First-principles data

WMo₃Re₄ [Pm] was studied in DFT (r2SCAN), where its crystallographic density Dx equals 16.27 g/cm^3, its formation energy ΔEcp relative to the most competing phases equals 77 meV/atom, its crystal binding energy relative to isolated atoms equals 6.82 eV/atom and its N(EF) equals 0.76 per eV per atom.
Within Boltzmann equation in r²SCAN, Ag₂CdSnTe₄ [I4̄] (temperature: 300) is found to have a directionally averaged lattice thermal conductivity κL at room temperature from the r2SCAN phonon BTE of 1.44 W/mK, a worst-direction phonon thermal conductivity kph at room temperature (Boltzmann transport, r2SCAN) of 1.42 W/mK, a r2SCAN Boltzmann-transport lattice thermal conductivity anisotropy (highest/lowest direction) at room temperature of 1.05, an average phonon broadening relative to mode frequency at room temperature from the BTE with the r2SCAN functional of 5.60 % and a ratio of coherence conductivity κc to total lattice thermal conductivity κL at room temperature (BTE with the r2SCAN functional) of 5.92 %.
Within r²SCAN+rVV10, Cs₃InSb₂ [Immm] is found to have a mean atomic volume of 51.6 Å3/atom.
AlGe₂ [Pmma] was studied in DFT (r2SCAN), where its bulk modulus equals 70 GPa.